Compound; Symmetry; Case; Functional; Remark; Result
Cd2S2Se3Zn3; Imm2; -; DFT-PBEsol; -; "hole effective mass mh* harmonically averaged over directions 0.255 m_0; Voigt–Reuss–Hill shear modulus 22.98 GPa; VRH Young's modulus 61.55 GPa; ν_VRH 0.339; longitudinal wave speed cL in a polycrystal 4.272 km/s"
CaGe2O5; P-1; Nb at the Ca position (Nb_Ca), 25% Nb substitution; DD-r2SCANH; doubtful: the moment doesn't fit the electron count, so bands are partly filled on this k-mesh; "calculated largest eigenvalue gap in the neighborhood of the Fermi level 2.326 eV; calculated energy gap between occupied and unoccupied states 0.000 eV; net spin magnetization integrated over the cell 2.5 Bohr magnetons; largest local magnetic moment (spin contribution) 1.212 Bohr magnetons"
AlGeO3; P-31m; (10-10) surface, thickness t = 16.8 Å; WC; -; EA 3.48 eV
Al5As4Ga3P4; R3m; neutral vacant Al site (Va_Al) (site 3 of 5), 48-atom supercell, referenced to the pure elements; DFT-PBEsol; doubtful; defect formation enthalpy ΔHf 4.96 eV
CuMnSeTe; Cm; neutral Cu-on-Mn antisite, 32-atom cell, from the pure elements; DFT-HSE06; doubtful: it includes the strain energy of another functional's geometry; defect formation enthalpy ΔHf 1.49 eV
Sn4Hg2Se2STe3; Pm; -; DFT-PBEsol; -; "hole effective mass mh* harmonically averaged over directions 0.814 m_0; median optical excitation energy 1.811 eV; enthalpy of mixing ΔH_mix from the Pm end members Sn4Hg2S3Te3 and Sn4Hg2Se3Te3 -2.431 meV per atom"
Sc4CoAl3; P4/mmm; Ru substituting for Co, 1 in 4; DFT-r2SCAN; -; "electronic density of states near the Fermi level (within about 0.4 eV) 0.412 states/eV per atom; spin polarization near the Fermi level 16.54 %; net spin magnetization integrated over the cell 2.183 Bohr magnetons; largest local magnetic moment (spin contribution) 1.460 Bohr magnetons"
NTi3Zn2; P4132; (001) surface, thickness t = 10.1 Å; DFT-PBEsol; -; WF 3.77 eV
Au2AgCuIn2; P-4m2; neutral H interstitial, 24-atom cell, from the pure elements; r2SCAN+SOC; doubtful: it includes the strain energy of another functional's geometry; defect formation enthalpy ΔHf 0.88 eV
AlIr2Mo; P4/mmm; Mn at the Ir position (Mn_Ir), site fraction 1/16; DFT-r2SCAN; -; "unit cell dimension a 2.838 Å; c-axis lattice parameter 6.962 Å; mean dopant–neighbour distance over the 12 closest atoms 2.677 Å; lattice volume change on a per-atom basis -0.555 %"
stannite Cu2ZnGeSe4; I-42m; -; PBE0; -; calculated energy gap between occupied and unoccupied states 1.473 eV
AlBi2InN4Sc8; Imm2; -; DFT-PBEsol; -; "electronic density of states near the Fermi level (within about 0.4 eV) 0.485 states/eV per atom; enthalpy of mixing ΔH_mix from the P-6m2 end members Sc4InBiN2 and Sc4AlBiN2 0.730 meV per atom"
NaO8S2Tm; P21/m; -; DFT-PBEsol; -; volume per atom 12.8 Å3/atom
Ho2O2Sb; I4/mmm; -; MACE-MPA-0 (machine-learned potential); -; lowest optical-branch frequency at the BZ center (negative for an imaginary mode) 58.54 cm⁻¹
Cu3O4Sr; Cmmm; Sb at the Cu position (Sb_Cu) (site 1 of 2), site fraction 1/12; DFT-PBEsol; -; "electronic density of states near the Fermi level (within about 0.4 eV) 0.330 states/eV per atom; spin polarization near the Fermi level -1.56 %; net spin magnetization integrated over the cell 2.658 Bohr magnetons; largest local magnetic moment (spin contribution) 0.333 Bohr magnetons"
IrRh2; I41/amd; (001) surface, 5.7 Å film; r2SCAN+SOC; -; electronic density of states near the Fermi level (within about 0.2 eV) 1.419 states/eV per atom
AlAsSZn; R3m; -; N12; -; "average ε∞ 7.261; n_avg (long-wavelength limit, mean over directions) 2.695"
Al4P2BiAs; I-4; -; DFT-PBEsol; -; electron effective mass m* 0.25 m_0
CaP4; P21/c; (010) surface, thickness t = 12.9 Å; DFT-r2SCAN; -; EA 3.64 eV
barium aluminum sulfide (BaAl2S4); I422; (100) surface, thickness t = 7.7 Å; DFT-r2SCAN; -; EA 2.61 eV
Heusler AlPd2Sc; Fm-3m; (110) surface, thickness t = 8.9 Å; DFT-HSE06; -; calculated band gap 0.00 eV
Sr2AgGeSi2; Fmmm; neutral O interstitial, 24-atom cell; DFT-HSE06; doubtful: the average over energy may be far from the value at the Fermi level itself, and can even change the other way; electronic density of states near the Fermi level (within about 0.4 eV) 0.159 states/eV per atom
barium aluminum tantalate (Ba2AlTaO6); Fm-3m; -; r2SCANh; -; "calculated largest eigenvalue gap in the neighborhood of the Fermi level 4.948 eV; calculated energy gap between occupied and unoccupied states 4.948 eV"
Ti2Pt3Se10; C2/m; sheet, 2 layers; DFT (LDA); -; valence band maximum below the vacuum level 5.42 eV